Pt4Ge in Cmmm, (131) slab; r²SCAN; work function 5.43 eV